Within HSE06, the aluminum–vacancy pair in cubic diamond (carbon) (charge -2, spin 1/2, about C2h symmetry, nucleus: C with 3 C at 1.50 to 1.52 Å and 1 Al at 2.02 Å, with the most spin, mean of 4 alike) is found to have a smallest-magnitude principal value of the ¹³C hyperfine tensor of 58.8 MHz, a ¹³C hyperfine tensor eigenvalue with the second-largest absolute value of 59.4 MHz, a largest-magnitude principal value of the ¹³C hyperfine tensor of 122 MHz and a core polarisation term of the ¹³C isotropic HFCC of -23.4 MHz.

Interstitial silicon in β-silicon carbide (3C polytype, charge +2, spin 1, about C3v symmetry, nucleus: C with 4 Si at 1.88 to 1.89 Å, 5.67 Å from the atom with the most spin, mean of 9 alike) was studied in HSE06 (remark: the ground state is unsure; the cell is far too small for this state), where its smallest-magnitude principal value of the ¹³C hyperfine tensor equals 7.64 MHz, its ¹³C hyperfine tensor eigenvalue with the second-largest absolute value equals 7.67 MHz, its largest-magnitude principal value of the ¹³C hyperfine tensor equals 7.77 MHz and its core polarisation term of the ¹³C isotropic HFCC equals 0.40 MHz.